Computed values

Formula & Space group & Method & Shear elastic modulus [GPa] & Young's modulus (Y) [GPa] \\
\hline
RhSbSe & P2$_1$3, #198 & DFT (r2SCAN) & 75 & 187 \\